* ZrSe2S (space group P21/m): G0W0 from r2SCAN (with r2SCAN's spin-orbit coupling added) calculated lowest direct G₀W₀ quasiparticle gap including SOC 1.60 eV, lowest direct bandgap relative to the fundamental bandgap (one-shot GW with spin-orbit interaction) 0.11 eV
* MnP-type PdGe, dilute As impurity: DFT-r2SCAN solution enthalpy ΔH_sol of arsenic 0.17 eV, heat of solution of arsenic at its solubility limit 0.33 eV, As solute misfit volume ΔV 1.5 Å^3, solution enthalpy difference (at saturation minus from the element) 0.15 eV
* RbCu3S2 (space group #12): r2SCAN+rVV10 bulk modulus B 53 GPa
* Li2MoBr6 (space group #148): r2SCAN+rVV10 interlayer slip barrier per unit area 1.34 meV Å⁻², energy barrier for interlayer sliding at the more resistant gap if two exist 1.34 meV Å⁻²
* AgGaGe2Se6 (space group Cc): r2SCAN+rVV10 modulus of rigidity 14 GPa, modulus of elasticity in tension 37 GPa
* A15 Mo3Pt (2 2 1) surface: DFT-r2SCAN γ_surf 2.91 J/m²
* La3Cr2N6 (space group #139): DFT-r2SCAN volume 13.5 Å3/atom
* chalcopyrite ZnGeP2 (1 1 0) surface: r2SCAN+rVV10 E_vac − E_CBM (semilocal DFT) 4.03 eV, depth of the valence band maximum below the vacuum level in semilocal DFT 5.42 eV; vs experiment: ZnGeP2 (I-42d): electron affinity 3.5 eV
* BaSi4O9 (space group P321): an optimally tuned hybrid with spin-orbit coupling calculated electronic band gap 8.21 eV
* chalcopyrite ZnGeSb2, Na interstitial defect (Na_{i}): a hydrogen-like model (on r2SCAN's band mass) (remark: a hydrogen-like estimate) donor ionization energy 0.00 eV, min(ET − EV, EC − ET) for the deepest defect level 0.00 eV
* AuAs2 (1 0 0) surface (space group #15), slab: large: DFT-r2SCAN COOH adsorption energy (r2SCAN) -0.66 eV, HCOO adsorption energy (r2SCAN) -0.64 eV, r2SCAN adsorption energy difference (COOH minus HCOO) -0.019 eV
* HfSiTe4 (space group Cmc21): rev-vdW-DF2 calculated electronic band gap 0.27 eV